Calculated properties

Nb by RPBE (remark: not checked against measurements) => G/A (ballistic) across (001) 1.90 ×10¹⁵ S/m², G/A (ballistic) across (110) 1.85 ×10¹⁵ S/m², G/A (ballistic) across (111) 1.85 ×10¹⁵ S/m², orientation-averaged ballistic conductance per unit area 1.87 ×10¹⁵ S/m²
bare tungsten(110), triisobutylaluminium adsorbed, surface cell area 1.48 nm² by optB88-vdW//r2SCAN+rVV10 (remark: not checked against measurements) => adsorption energy for molecular (undissociated) adsorption, negative if favorable -2.54 eV
layered hexagonal phase of AlN containing calcium at 8.33% and silicon at 8.33% of the cation sites, constrained to stay flat, lattice-matched in plane to wurtzite (0001), biaxially strained by +1%, one SQS supercell (Al40Ca4Si4N48) by LDA (remark: not checked against measurements) => total energy difference with respect to the wurtzite-phase film 349.1 meV per formula unit
amorphous Ta2O5 surface bearing 4.7 OH groups per nm², tricarbonyl(trimethylenemethane)ruthenium adsorbed on a full inhibitor layer of bis(dimethylamino)dimethylsilane (bound by SiMe2(NMe2)2 + H* → SiC4H12N* + C2H7N; 3.1 per nm²), A = 1.27 nm², P = 10 Pa by transition-state theory on HSE06-D3(BJ)//r2SCAN+rVV10 (remark: not checked against measurements; one patch of a glass that a learned potential made; the slab has a lower form; with estimated vibrations) => common logarithm of the fraction of sites occupied by the intact molecule at equilibrium at 250 °C, disregarding reactions -10.2